When Ag on Si's site in β-Si3N4 (P63/m) (charge +1, spin 2, about Cs symmetry, nucleus: Si with 4 N at 1.71 to 1.76 Å, 1.76 Å from the atom with the most spin, the lower in axial coupling's size of 2 such) is calculated with PBEsol on HSE06 geometries (remark: the ground state is unsure; the isotropic part lacks core polarization), the isotropic ²⁹Si hyperfine coupling a is 3.97 MHz and the axial ²⁹Si hyperfine coupling b (A∥ = a + 2b) is -0.31 MHz.

We ran HSE06 on r2SCAN geometries on an O atom (neighbours Ga at 1.84 Å (which has 4 O), Ga at 1.97 Å (5 O), Zn at 2.03 Å (5 O), In at 2.64 Å (5 O); 2.25 Å from the defect) at an O vacancy (charge +2; the missing O was bonded to 1 In and 2 Ga; nearest metals Ga at 2.0 Å, In at 2.6 Å, Zn at 2.8 Å, Ga at 2.8 Å and Ga at 3.2 Å) in reduced-density amorphous InGaZnO4 (ρ = 5.24 g cm⁻³) (remark: such values missed their lab check; a learned potential made the glass; includes a lasting rearrangement of the glass) and found that its quadrupole coupling C_Q of ¹⁷O is -3.53 MHz and its field-gradient asymmetry η is 0.68.

We ran DFT (r2SCAN) on Mo on Ga's site in zinc-blende GaAs (F-43m) (net spin 2 μB at charge +1 and 1 μB at charge 0) (remark: the spin is unsure) and found that its mass-weighted displacement ΔQ between the charge states (+1/0) is 1.07 amu^½ Å and its largest displacement of an atom between the charge states (+1/0) is 0.03 Å.

We ran HSE06 on r2SCAN geometries on Ga_i at the Lomer dislocation in Si (Fd-3m, no. 227) (Burgers vector 1/2⟨110⟩, line along ⟨110⟩, glide plane (001), core structure: 5/7 ring, one defect per 15.4 Å of line) (remark: not checked against measurements; the crystal between the cell's cores is strongly sheared) and found that its most stable charge state (at the core, Fermi level at mid-gap) is 1 e, its most stable charge state (in the bulk, Fermi level at mid-gap) is 1 e and its transition level above the bulk valence band (+1/-1, at the core) is 0.71 eV.

We ran r2SCAN+rVV10 on the band of the Hf-O stretch of O bonded to C and Hf (mixed with the skeletal bend at O bonded to C and Hf; rock of CH3 bonded to C; the higher in wavenumber of 2 such; one mode per cell) at the reacting site after the step O-H* + Hf(OEt)4 → O-Hf(OEt)3* + EtOH on hydroxylated (101) face of α-cristobalite SiO2 with 4.9 OH nm⁻² present as single silanols (A_cell = 1.6 nm²) (remark: the product may have lower forms) and found that its mean length of the stretching bonds is 1.985 Å, its Cartesian force constant between the bond's two atoms (along the bond) is 16.6 eV/Å² and its share of the named motion in the band is 45 %.

When Ti on Hf's site next to interstitial H in monoclinic HfO2 (P21/c) (net spin 1 μB at charge -2 and 2 μB at charge -3) is calculated with HISS (remark: the pair isn't bound at some charges), the mass-weighted displacement ΔQ between the charge states (-2/-3) is 1.64 amu^½ Å and the largest displacement of an atom between the charge states (-2/-3) is 0.15 Å.

When interstitial Mn in zinc-blende SiGe (F-43m) (an ordered alloy, charge 0, spin 3/2, about C3v symmetry, nucleus: Si with 4 Ge at 2.38 to 2.40 Å, 4.64 Å from the atom with the most spin, mean of 3 alike) is calculated with hybrid DFT (HSE06) (remark: the ground state is unsure), the net spin on the atom (in its Voronoi cell) is -0.004 electrons, the net s spin on the atom (in its PAW sphere) is 0.001 electrons, the net p spin on the atom (in its PAW sphere) is 0.003 electrons and the net d spin on the atom (in its PAW sphere) is -0.001 electrons.

We ran harmonic transition-state theory on r2SCAN+rVV10//rev-vdW-DF2 on the elementary step MoOF4* → MoOF3* + F* on Si-covered Mo(110) with 10.7 preadsorbed Si atoms per nm² (lateral cell area: 1.12 nm²) (remark: the same calculation in rev-vdW-DF2 missed its lab check on clean surfaces' barriers; may be too fast, as any rise to the separated fragments isn't counted) and found that its log10 of the forward rate constant in s⁻¹ (200 °C) is 10.3, its log10 of the forward rate constant in s⁻¹ (300 °C) is 10.6, its log10 of the forward rate constant in s⁻¹ (400 °C) is 10.8 and its log10 of the reaction probability per collision from the gas (300 °C) is 0.0.